r²SCAN+U gives MnO$_{7}$Rb$_{2}$V$_{2}$ (space group P4$_{2}$/mnm, tetragonal) a manganese electric field gradient (V$_{zz}$) of 3.39 ×10²¹ V/m², an EFG asymmetry (Mn) of 0.00, an absolute value of eQV_zz/h at the manganese nucleus of 27.1 MHz, a Mn NQR frequency ν$_{NQR}$ (highest line) of 8.12 MHz, a vanadium electric field gradient (V$_{zz}$) of 3.53 ×10²¹ V/m² and an EFG asymmetry (V) of 0.45.
r2SCAN meta-GGA gives HgSr (space group Pm$\bar{3}$m, cubic) a reflectivity for light of wavelength 450 nm of 60 %, a reflectivity for light of wavelength 550 nm of 67 %, a reflectivity for light of wavelength 633 nm of 71 % and a reflectivity for light of wavelength 650 nm of 72 %.
r²SCAN+rVV10 predicts that Fr4AuI3 (space group Cmmm) has an energy above the hull (EAH) of 79 meV/atom, a volumetric mass density of 5.37 g/cm³ and a SOC-corrected formation energy of -1.277 eV atom⁻¹.
r2SCAN meta-GGA predicts that AsAu$_{2}$Ca$_{3}$ (space group P$\bar{3}$m1, trigonal) (remark: metallic, and in good metals electrons carry most of the heat) has a bulk/shear modulus ratio of 2.19, a P-wave velocity V$_{P}$ of 3.45 km s⁻¹, a transverse elastic wave velocity v$_{t}$ of 1.84 km s⁻¹, a mean sound velocity v$_{m}$ of 2.06 km s⁻¹, a Debye temperature of 213 K and a minimal lattice thermal conductivity (k$_{min}$) of 0.48 W/m-K.